Computed values

PBEsol gives GeSi₄ in C2/m an enthalpy of formation of 0.01 eV per atom.
PBEsol predicts that Ga₄PSb₃ in Cm has an enthalpy of formation of -0.15 eV per atom.
rev-vdW-DF2 predicts that CrAlO2Cl2 in Pmm2 has an enthalpy of formation of -2.14 eV per atom.
PBEsol predicts that indium aluminum oxide (InAlO₃) in P6₃/mmc has an enthalpy of formation of -2.33 eV per atom.
PET-MAD-S 1.6+D3(BJ) (machine-learned potential) gives magnesium mercury iodide (MgHgI₄) in P2₁/m an enthalpy of formation of -1.00 eV per atom.
SevenNet-0 (machine-learned potential) predicts that Zr4AgCu in C2/m has an enthalpy of formation of -0.09 eV per atom.
PBE+D3(BJ) predicts that a sheet of lead tin iodide (PbSnI₄) in P2/m (1-layer) has an enthalpy of formation of -0.81 eV per atom.
LDA gives Mn2Fe3 in C2/m an enthalpy of formation of -0.08 eV per atom.
PBE predicts that chalcopyrite silver aluminum sulfide has an enthalpy of formation of -0.76 eV per atom.
PET-MAD-S 1.6 (machine-learned potential) predicts that zirconium niobium boride (ZrNb₃B₈) in P6/mmm has an enthalpy of formation of -0.86 eV per atom.
PBEsol predicts that cadmium mercury selenide (Cd₃HgSe₄) in Pc has an enthalpy of formation of -0.46 eV per atom.
PBE+D3(BJ) gives a sheet of MoReS₂Se₂ in Cm (1-layer) an enthalpy of formation of -0.44 eV per atom.
r2SCAN gives tungsten molybdenum carbide (WMoC) in Pnc2 an enthalpy of formation of -0.11 eV per atom.
LDA predicts that titanium orthosilicate in P2 has an enthalpy of formation of -3.10 eV per atom.
PET-OMAD-S (machine-learned potential) gives BaCaRe2H18 in P-3m1 an enthalpy of formation of -0.31 eV per atom.
PBE gives wolframite-type scandium tantalate in P2/c (remark: doubtful: it includes the strain energy of another functional's geometry) an enthalpy of formation of -3.26 eV per atom.